Computed values

Y on Mo's site in amorphous Mo2C (mean over sites) was studied in PBEsol on r2SCAN geometries (remark: not checked against measurements; a learned potential made the glass; only 1 site gave a value; sites were chosen for an easy hop of the host's atom), where its binding energy to a neighbouring Mo vacancy (positive if they attract) equals 0.88 eV, its barrier to hop into a neighbouring Mo vacancy equals 0.57 eV and its activation energy of the vacancy hop relative to Mo's own (barrier difference less binding) equals -1.02 eV.